Simulation summary

Within r2SCAN meta-GGA, interstitial C at the Si core of the basal 90° Shockley partial in hexagonal SiC (P6₃mc) (4H polytype, Burgers vector 1/3⟨1-100⟩, line along ⟨11-20⟩, glide plane (0001), core structure: glide set, with the single-period reconstruction, one defect per 12.3 Å of line) (remark: this method missed its lab check in Si; may include the metastable core's own relaxation) is found to have a segregation energy to the dislocation with EF at VBM + 0.51 eV, sign chosen so that positive means attraction of 3.67 eV and a segregation energy to the dislocation with EF at VBM + 2.07 eV, sign chosen so that positive means attraction of 4.39 eV.
Interstitial Ar at the perfect screw dislocation in cubic Si (Fd3̄m) (Burgers vector 1/2⟨110⟩, line along ⟨110⟩, core structure: glide set, reconstructed with a double period, one defect per 15.4 Å of line) was studied in HSE06 on r2SCAN geometries (remark: the same calculation in r2SCAN missed its lab check; the core shifts or is rebuilt, so it depends on the defects' spacing), where its Eb to the dislocation (q = 0, Eb > 0 attractive) equals 5.41 eV.
Within r2SCAN meta-GGA, interstitial Li at the As core of the perfect 60° dislocation in GaAs (F-43m) (Burgers vector 1/2⟨110⟩, line along ⟨110⟩, glide plane (111), core structure: glide set, with a 5/7 ring and a single period, one defect per 16.0 Å of line) (remark: this method missed its lab check in Si; includes the potential of a charged line, which depends on the cell) is found to have a segregation energy to the dislocation with EF at VBM + 0.16 eV, sign chosen so that positive means attraction of 0.65 eV and a segregation energy to the dislocation with EF at VBM + 0.72 eV, sign chosen so that positive means attraction of 0.65 eV.